Task: estimate the r²SCAN+rVV10 result for amorphous La40Zr31Ti29 oxide (remark: a learned potential made the glass).
Answer: volumetric mass density 5.50 g/cm^3